Calculated properties

| Crystal | Symmetry | Case | Theory | Remark | Specific surface energy [J/m^2] |
|---|---|---|---|---|---|
| orthorhombic cesium tetrabromogallate(100) surface | No. 62 | 6.1 Å thick | DFT-PBEsol | - | 0.0 |
| tetragonal Fe<sub>2</sub>PtAl<sub>3</sub>(101) surface | No. 123 | 11.0 Å thick | DFT-PBEsol | - | 2.4 |
| Ti6Sn2O | Fm-3m | (111) surface, 9.5 Å film | SevenNet-l3i5 (machine-learned potential) | - | 1.3 |
| rhombohedral Ti<sub>3</sub>Nb<sub>2</sub>Al<sub>2</sub>(10-11) surface | No. 166 | 7.6 Å thick | DFT (LDA) | doubtful: it includes the strain energy of another functional's geometry | 2.4 |
| monoclinic aluminum niobate(001) surface | No. 13 | 9.7 Å thick | HSE03 | doubtful: it includes the strain energy of another functional's geometry | 1.4 |
| wurtzite cadmium selenide(10-10) surface | - | 7.5 Å thick | r2SCAN+D4 | doubtful: it includes the strain energy of another functional's geometry | 0.4 |
| monoclinic CsLiCd<sub>3</sub>O<sub>4</sub>(010) surface | No. 8 | 5.6 Å thick | MACE-MPA-0 (machine-learned potential) | - | 0.6 |
| monoclinic CdSnGe<sub>2</sub>O<sub>6</sub>(001) surface | No. 15 | 10.5 Å thick | DFT-r2SCAN | doubtful: it includes the strain energy of another functional's geometry | 0.6 |
| tetragonal U<sub>2</sub>Ni<sub>2</sub>Sn(100) surface | No. 127 | 13.3 Å thick | BEEF-vdW | doubtful: it includes the strain energy of another functional's geometry | 1.7 |
| trigonal Zr<sub>3</sub>MoAl<sub>2</sub>N<sub>2</sub>(11-20) surface | No. 156 | 7.9 Å thick | PET-OMat-S (machine-learned potential) | - | 1.7 |
| orthorhombic Cd<sub>3</sub>Zn<sub>2</sub>S<sub>3</sub>Se<sub>2</sub>(100) surface | No. 44 | 6.0 Å thick | DFT-PBEsol | - | 0.4 |
| hexagonal SrCuAs(11-20) surface | No. 187 | 6.2 Å thick | vdW-DF2 | doubtful: it includes the strain energy of another functional's geometry | 0.8 |
| Li4CuNCl2 | Immm | (100) surface, 3.6 Å film | DFT-PBEsol | - | 0.7 |
| orthorhombic Co<sub>2</sub>PtNi<sub>4</sub>(010) surface | No. 44 | 7.0 Å thick | DFT-r2SCAN | doubtful: it includes the strain energy of another functional's geometry | 2.4 |
| tetragonal BaIn<sub>2</sub>Ga<sub>2</sub>(100) surface | No. 139 | 7.1 Å thick | MS-B86bl | doubtful: it includes the strain energy of another functional's geometry | 0.6 |
| trigonal MgAcReO<sub>6</sub>(11-20) surface | No. 149 | 10.5 Å thick | SevenNet-0 (machine-learned potential) | - | 0.7 |